At the rev-vdW-DF2//r2SCAN+rVV10 level, the etch step (*O)2GeF2 + HF(g) + H2O(g) → (*O)GeF3 + *OH + H2O(g) (HF breaking the Ge-O back bond, with H2O as the proton's relay; once the site has reacted with 1 HF; Ge in place of the reacting Si atom) on (101) surface of α-cristobalite SiO2 with a single-silanol density of 4.9 nm⁻² (1.63 nm² cell) (remark: not checked against measurements) shows a co-adsorption energy of both molecules before reaction (negative if bound) of -1.44 eV, a reaction energy (from the separated reactants to the separated products) of -0.30 eV, a reaction energy (from the separated reactants to the adsorbed products, before desorption) of -0.90 eV and a desorption energy of the gaseous product of 0.60 eV.